formula; symmetry; functional; remark; result; observed
Hf3 Se2; I4/mmm, tetragonal; r2SCAN+rVV10; metallic, and in good metals electrons carry most of the heat; "κe at room temperature (Wiedemann–Franz, r2SCAN) 26 W/m·K; K/G 1.35; speed of sound (longitudinal) 3.55 km/s; sound velocity vT (shear mode) 2.17 km/s; mean sound speed 2.40 km/s; Debye temperature θD 258 K; minimum lattice contribution to the thermal conductivity 0.58 W/m·K"; -
Ti2Rh6B; Fm-3m; r2SCAN; metallic, and in good metals electrons carry most of the heat; "Wiedemann–Franz electronic thermal conductivity at room temperature 42 W/m·K; K/G 2.08; speed of sound (longitudinal) 6.42 km/s; sound velocity vT (shear mode) 3.48 km/s; mean sound speed 3.88 km/s; Debye temperature θD 487 K; minimum lattice contribution to the thermal conductivity 1.3 W/m·K"; -
Cu2 Ga2 Mg1 Y1; P-3m1, trigonal; r2SCAN; metallic, and in good metals electrons carry most of the heat; "Wiedemann–Franz electronic thermal conductivity at room temperature 44 W/m·K; K/G 1.72; speed of sound (longitudinal) 5.11 km/s; sound velocity vT (shear mode) 2.92 km/s; mean sound speed 3.25 km/s; Debye temperature θD 374 K; minimum lattice contribution to the thermal conductivity 0.91 W/m·K"; -
Ba1 In1; Cmcm, orthorhombic; r2SCAN; metallic, and in good metals electrons carry most of the heat; "Wiedemann–Franz electronic thermal conductivity at room temperature 11 W/m·K; K/G 1.47; speed of sound (longitudinal) 2.82 km/s; sound velocity vT (shear mode) 1.69 km/s; mean sound speed 1.86 km/s; Debye temperature θD 167 K; minimum lattice contribution to the thermal conductivity 0.31 W/m·K"; -
Cu6 Ge1 Zn1; P-6m2, hexagonal; r2SCAN; metallic, and in good metals electrons carry most of the heat; "Wiedemann–Franz electronic thermal conductivity at room temperature 100 W/m·K; K/G 3.10; speed of sound (longitudinal) 4.87 km/s; sound velocity vT (shear mode) 2.31 km/s; mean sound speed 2.60 km/s; Debye temperature θD 337 K; minimum lattice contribution to the thermal conductivity 1.0 W/m·K"; -
Ag1 Ga2 Sr1 Zn1; I-4m2, tetragonal; r2SCAN; metallic, and in good metals electrons carry most of the heat; "PBEsol Wiedemann-Franz electronic thermal conductivity κel at room temperature 37 W/m·K; K/G 2.20; speed of sound (longitudinal) 3.93 km/s; sound velocity vT (shear mode) 2.09 km/s; mean sound speed 2.34 km/s; Debye temperature θD 252 K; minimum lattice contribution to the thermal conductivity 0.59 W/m·K"; -
Al3 Hf2 W1; R-3m, rhombohedral; r2SCAN; metallic, and in good metals electrons carry most of the heat; "Wiedemann–Franz electronic thermal conductivity at room temperature 24 W/m·K; K/G 1.45; speed of sound (longitudinal) 5.48 km/s; sound velocity vT (shear mode) 3.28 km/s; mean sound speed 3.63 km/s; Debye temperature θD 417 K; minimum lattice contribution to the thermal conductivity 1.0 W/m·K"; -
Mo1 Pt4; I4/m, tetragonal; r2SCAN; metallic, and in good metals electrons carry most of the heat; "Wiedemann–Franz electronic thermal conductivity at room temperature 27 W/m·K; K/G 2.46; speed of sound (longitudinal) 4.79 km/s; sound velocity vT (shear mode) 2.46 km/s; mean sound speed 2.76 km/s; Debye temperature θD 331 K; minimum lattice contribution to the thermal conductivity 0.88 W/m·K"; -
Co1 Pt1 Ti1 Zn1; F-43m, cubic; r2SCAN; metallic, and in good metals electrons carry most of the heat; "PBEsol Wiedemann-Franz electronic thermal conductivity κel at room temperature 19 W/m·K; K/G 2.50; speed of sound (longitudinal) 5.04 km/s; sound velocity vT (shear mode) 2.57 km/s; mean sound speed 2.88 km/s; Debye temperature θD 359 K; minimum lattice contribution to the thermal conductivity 0.99 W/m·K"; -
TiNiSi-type YPdAl; -; r2SCAN; metallic, and in good metals electrons carry most of the heat; "Wiedemann–Franz electronic thermal conductivity at room temperature 21 W/m·K; K/G 3.20; speed of sound (longitudinal) 4.85 km/s; sound velocity vT (shear mode) 2.28 km/s; mean sound speed 2.56 km/s; Debye temperature θD 282 K; minimum lattice contribution to the thermal conductivity 0.71 W/m·K"; -
CaLaSi2; Pmc21; r2SCAN; metallic, and in good metals electrons carry most of the heat; "Wiedemann–Franz electronic thermal conductivity at room temperature 7.1 W/m·K; K/G 1.47; speed of sound (longitudinal) 5.58 km/s; sound velocity vT (shear mode) 3.33 km/s; mean sound speed 3.69 km/s; Debye temperature θD 377 K; minimum lattice contribution to the thermal conductivity 0.80 W/m·K"; -
B2 Gd1 Ir3; P6/mmm, hexagonal; r2SCAN; metallic, and in good metals electrons carry most of the heat; "PBEsol Wiedemann-Franz electronic thermal conductivity κel at room temperature 17 W/m·K; K/G 1.84; speed of sound (longitudinal) 5.39 km/s; sound velocity vT (shear mode) 3.02 km/s; mean sound speed 3.36 km/s; Debye temperature θD 422 K; minimum lattice contribution to the thermal conductivity 1.1 W/m·K"; -
Ga5 Pt1 Sc3; P-62m, hexagonal; r2SCAN; metallic, and in good metals electrons carry most of the heat; "Wiedemann–Franz electronic thermal conductivity at room temperature 26 W/m·K; K/G 1.50; speed of sound (longitudinal) 5.38 km/s; sound velocity vT (shear mode) 3.19 km/s; mean sound speed 3.54 km/s; Debye temperature θD 406 K; minimum lattice contribution to the thermal conductivity 0.97 W/m·K"; -
Ir1 Mg1 Zn2; I4/mmm, tetragonal; r2SCAN; metallic, and in good metals electrons carry most of the heat; "PBEsol Wiedemann-Franz electronic thermal conductivity κel at room temperature 62 W/m·K; K/G 2.56; speed of sound (longitudinal) 4.55 km/s; sound velocity vT (shear mode) 2.31 km/s; mean sound speed 2.59 km/s; Debye temperature θD 317 K; minimum lattice contribution to the thermal conductivity 0.87 W/m·K"; -
In1 Pd5 Se1; P4/mmm, tetragonal; r2SCAN; metallic, and in good metals electrons carry most of the heat; "Wiedemann–Franz electronic thermal conductivity at room temperature 23 W/m·K; K/G 3.54; speed of sound (longitudinal) 4.38 km/s; sound velocity vT (shear mode) 1.98 km/s; mean sound speed 2.23 km/s; Debye temperature θD 261 K; minimum lattice contribution to the thermal conductivity 0.71 W/m·K"; -
SrNiRh; Imma; r2SCAN; metallic, and in good metals electrons carry most of the heat; "Wiedemann–Franz electronic thermal conductivity at room temperature 32 W/m·K; K/G 2.34; speed of sound (longitudinal) 4.44 km/s; sound velocity vT (shear mode) 2.32 km/s; mean sound speed 2.59 km/s; Debye temperature θD 296 K; minimum lattice contribution to the thermal conductivity 0.74 W/m·K"; -
Hf1 Mo2 Nb1; P4/mmm, tetragonal; r2SCAN; metallic, and in good metals electrons carry most of the heat; "Wiedemann–Franz electronic thermal conductivity at room temperature 46 W/m·K; K/G 4.75; speed of sound (longitudinal) 4.69 km/s; sound velocity vT (shear mode) 1.90 km/s; mean sound speed 2.15 km/s; Debye temperature θD 247 K; minimum lattice contribution to the thermal conductivity 0.70 W/m·K"; -
Ba1 Pt2 Zn2; I4/mmm, tetragonal; r2SCAN; metallic, and in good metals electrons carry most of the heat; "Wiedemann–Franz electronic thermal conductivity at room temperature 43 W/m·K; K/G 3.22; speed of sound (longitudinal) 3.50 km/s; sound velocity vT (shear mode) 1.64 km/s; mean sound speed 1.84 km/s; Debye temperature θD 199 K; minimum lattice contribution to the thermal conductivity 0.50 W/m·K"; -
CsCl-type RuAl; -; r2SCAN; metallic, and in good metals electrons carry most of the heat; "Wiedemann–Franz electronic thermal conductivity at room temperature 110 W/m·K; K/G 1.91; speed of sound (longitudinal) 6.86 km/s; sound velocity vT (shear mode) 3.81 km/s; mean sound speed 4.24 km/s; Debye temperature θD 533 K; minimum lattice contribution to the thermal conductivity 1.4 W/m·K"; -
Cu3 In1; P63/mmc, hexagonal; r2SCAN; metallic, and in good metals electrons carry most of the heat; "Wiedemann–Franz electronic thermal conductivity at room temperature 130 W/m·K; K/G 3.34; speed of sound (longitudinal) 4.36 km/s; sound velocity vT (shear mode) 2.02 km/s; mean sound speed 2.27 km/s; Debye temperature θD 282 K; minimum lattice contribution to the thermal conductivity 0.81 W/m·K"; -
Al1 Ga1 Hf1 Zn1; Pmmm, orthorhombic; r2SCAN; metallic, and in good metals electrons carry most of the heat; "Wiedemann–Franz electronic thermal conductivity at room temperature 100 W/m·K; K/G 1.44; speed of sound (longitudinal) 5.09 km/s; sound velocity vT (shear mode) 3.05 km/s; mean sound speed 3.38 km/s; Debye temperature θD 398 K; minimum lattice contribution to the thermal conductivity 0.97 W/m·K"; -
N2 O1 Zr6; Pnnm, orthorhombic; r2SCAN; metallic, and in good metals electrons carry most of the heat; "Wiedemann–Franz electronic thermal conductivity at room temperature 5.2 W/m·K; K/G 1.77; speed of sound (longitudinal) 6.52 km/s; sound velocity vT (shear mode) 3.70 km/s; mean sound speed 4.12 km/s; Debye temperature θD 485 K; minimum lattice contribution to the thermal conductivity 1.2 W/m·K"; -
Rh1 Sn1; P213, cubic; r2SCAN; metallic, and in good metals electrons carry most of the heat; "Wiedemann–Franz electronic thermal conductivity at room temperature 15 W/m·K; K/G 2.56; speed of sound (longitudinal) 4.76 km/s; sound velocity vT (shear mode) 2.41 km/s; mean sound speed 2.70 km/s; Debye temperature θD 312 K; minimum lattice contribution to the thermal conductivity 0.80 W/m·K"; -
B4 Sc1 Ti1; P6/mmm, hexagonal; r2SCAN; metallic, and in good metals electrons carry most of the heat; "Wiedemann–Franz electronic thermal conductivity at room temperature 100 W/m·K; K/G 0.94; speed of sound (longitudinal) 11.6 km/s; sound velocity vT (shear mode) 7.67 km/s; mean sound speed 8.39 km/s; Debye temperature θD 1190 K; minimum lattice contribution to the thermal conductivity 3.4 W/m·K"; Sc0.5Ti0.5B2 (alloy, P6/mmm): Debye temperature 1060 K (calorimetric)